Calculated properties

Within BEEF-vdW on rev-vdW-DF2 geometries, an ordered monolayer of the phosphonic acid C6H7O3P (R-PO(OH)2 → RPO3H* + H*, R = phenyl, H* on a surface anion) on bare monoclinic ZrO2(001) (remark: not checked against measurements; the surface may rebuild to a lower form; a small difference, which magnifies errors; at one density or more, includes a rearrangement of the surface; at one density or more, protons moved, so the layer isn't quite the equation's product) is found to have an energy change per molecule added on taking the packing density from 2.48 to 3.73 per nm² (negative if energy is released) of -2.0 eV.
Within r2SCAN on r2SCAN+rVV10 geometries, a C atom (bonded to 3 C, and to O of the surface) of intact adsorbed (1,3-cyclohexadiene)(methylcyclopentadienyl)iridium on Ir(111) surface with a 1/4 ML (2×2) oxygen overlayer in fcc hollow sites (coverage 0.98 per nm²) (remark: partly dissociated, with a bond stretched by over 18%; a bond of the surface opens) is found to have an atoms-in-molecules (AIM) charge on C in the ground state of 0.49 e, a net Bader charge of the core-ionized carbon atom, core-hole charge included of -0.57 e and an adsorbate Bader electron gain in the core-hole state (overstates charge transfer) of 1.11.
A kink in the A step (close-packed, with a square microfacet) on the (111) surface of Co [Fm-3m] (unreconstructed, from the vicinal (659) surface with kinks 8.6 Å apart and terraces 8.1 Å wide, mean over the Co atoms with 9 neighbours within 2.94 Å) was studied in PBEsol, where its displacement Δz from the ideal bulk site along the outward normal of the vicinal surface equals -0.05 angstrom, its mean bond-length relaxation (d − d_bulk)/d_bulk equals -1.0 %, its occupied d-band center relative to the Fermi level equals -2.09 eV and its atomic magnetic moment equals 1.71 Bohr magnetons.
Within r2SCAN+rVV10, a C atom (in C8H17CoN2; bonded to 3 H and C; C-C 1.50 Å) of the adsorbed product of the step O-H* + Co(iPr-amd)2 → O-Co(iPr-amd)* + HiPr-amd (iPr-amd = N,N'-diisopropylacetamidinato) on OH-terminated α-cristobalite SiO2(101) bearing 4.9 single Si–OH groups per square nanometer (coverage 0.61 per nm²) (remark: the product may have lower forms) is found to have a bond length d(C-H) of 1.09 angstrom and a z − z(top heavy atom of the adsorbate-free surface) of 4.1 angstrom.
Within RPBE on r2SCAN+rVV10 geometries, a ferroelectric o-phase (Pca21) Hf0.5Zr0.5O2 (001) layer between two grounded Ti-terminated TiN (111) contacts (8 cation planes thick, ordered alloy, rock-salt TiN strained to fit the film, abrupt single-domain model, polarization counted from cubic fluorite, with Ru in place of the metal of the electrode's first plane at its top interface, at the bottom electrode) (remark: the same calculation in r2SCAN+rVV10 missed its lab check; includes any change in the interface's bonding) is found to have an electron barrier change ΔΦn upon polarization switching (away from the electrode minus toward it) of 0.70 eV.
Within LC-ωPBE-D3(BJ)/SMD//B3LYP-D4, Si–O bond cleavage in Si(OH)2F-OSi(OH)3 (a cluster model of SiO2) by HF in aqueous solution (4 further explicit waters, etchant at 1 mol/L, an alternative to the lowest path found, associative path) (remark: this method missed its lab check) is found to have a Gibbs energy of activation at 25 °C taken as the largest increase from the reactants or any preceding minimum of 45.6 kJ mol⁻¹.
Within r2SCAN-D4//ωB97X-D3(BJ), the gas-phase dissociative ionization e⁻ + Ni(OH)(dmap) → Ni(OH) + dmap⁺ (rearranged) + 2 e⁻ (dmap: 1-dimethylamino-2-propoxo) (remark: not checked against measurements) is found to have a thermochemical onset at 0 K of 9.09 eV.
The band of the symmetric Si-N stretch of NH bonded to two Si (mixed with the rock of SiH3 bonded to N; skeletal bend at SiH3 bonded to N; one mode per cell) at the reacting site after the step N-H* + SiH3(NiPr2) → N-SiH3* + HNiPr2 on NH2/NH-terminated β-Si3N4(0001) (6.0 NH2 nm⁻², 6.0 NH nm⁻²) (1.5 nm² cell) was studied in r2SCAN+rVV10 (remark: the product may have lower forms), where its average bond length for the stretching mode equals 1.717 angstrom, its bond-projected interatomic force constant in Cartesian coordinates equals 20.7 eV/Å² and its contrib. of named motion to band equals 33 %.